Computed values

1. CsLaSn2O6 (space group P4/mmm), uniaxial strain ε = -1.5% along [001]: r²SCAN electron effective mass 0.22 m₀
2. MgAg2MnO4 (space group P2/m), -2.25% biaxial strain in the (001) plane, other dimensions held: HSE maximum atom-resolved spin moment 2.757 μB, ΔE vs. the undeformed cell 11.68 meV per atom, avg. in-plane stress (+ = tension) -7.407 GPa
3. IrAlO4 (space group I4_1md): optB88-vdW (remark: doubtful: it includes the strain energy of another functional's geometry) E_form -2.09 eV atom⁻¹
4. IrCoAl2 (space group P4/mmm), +3% biaxial strain in the (001) plane, other dimensions held: HSE computed VBM–CBM gap 0.00 eV
5. Mg2SnHg2S5 (space group R3m), under 4 GPa: r²SCAN a 3.783 Å, lattice parameter c 46.99 Å, density 6.235 g/cm³, mean nearest-neighbour distance 2.646 Å, minimum first-shell distance around S 2.570 Å, distance from S to its farthest first-shell neighbor 2.826 Å
6. C32H22CuN8O4S4 (space group P1), at 4 GPa: rVV10+SOC (remark: doubtful) net spin moment 0.00 μB/atom
7. Lu2NO (space group R-3m): SevenNet-l3i5 (machine-learned potential) (remark: without LO-TO splitting) highest Γ-point phonon frequency 426 cm-1
8. VSi2 (space group I4/mmm), in the unit cell of VGe2: r²SCAN+D3(BJ) computed VBM–CBM gap 0.00 eV; vs observed: unstrained VSi2 (P6222): band gap 0 eV (a metal, no gap)